First-principles data

| Crystal | Space group | Theory | Formation enthalpy [eV atom⁻¹] |
|---|---|---|---|
| SrAs2O6 | P-31m | DFT-r2SCAN | -1.9 |